[r²SCAN ΔSCF] amorphous InGaZnO4 with a low mass density of 5.24 g cm⁻³, O atom (neighbours Ga at 1.86 Å (which has 4 O), Zn at 1.95 Å (4 O), In at 2.11 Å (5 O)), defect-free, quenched sample 1 (remark: not checked against measurements; a learned potential made the glass): O 1s XPS binding energy shift vs. the mean over O atoms in the defect-free film = -0.17 eV
[DFT-PBEsol] polar orthorhombic (Pca21) Hf0.5Zr0.5O2 with Ti on 6.25% of the cation sites, (001) film at -2% biaxial strain, one quasi-random Hf15Zr15Ti2O64 cell, single domain, axis 1 the long one and 3 along the polarization as counted from fluorite (remark: not checked against measurements): elastic constant C11 = 439 GPa, elastic constant C22 = 391 GPa, elastic constant C33 = 403 GPa, elastic constant C23 = 147 GPa, elastic constant C13 = 136 GPa, elastic constant C12 = 192 GPa
[HSE06 on r²SCAN geometries] indium zinc oxide (amorphous, 1 In per 3 Zn), In atom (bonded to 5 O at 2.11 to 2.27 Å), defect-free, quenched sample 4 (remark: such values missed their lab check, which had only other elements; a learned potential made the glass): quadrupole coupling constant C_Q of ¹¹⁵In = 259 MHz
[transition-state theory on HSE06-D3(BJ)//r²SCAN+rVV10] H-covered 2×2 Al0.25Ga0.75N(0001) with adsorbed N adatoms, reaction Mg(C5H5)2(g) + H* → MgC5H5* + C5H6(g) (exchange with a surface group; the molecule's C atom bonds to the surface group's H atom, and the rest of the molecule stays on the surface) at a surface N adatom, 1.04 nm² cell (remark: not checked against measurements; a higher saddle may lie on the way; one random arrangement of the alloy; the products lie above the transition state; the saddle covers only a later part of the step): log10(k/s⁻¹) from the start of the reaction path at 700 °C = 5.7, log10(k/s⁻¹) from the start of the reaction path at 900 °C = 7.0, log10(k/s⁻¹) from the start of the reaction path at 1100 °C = 7.8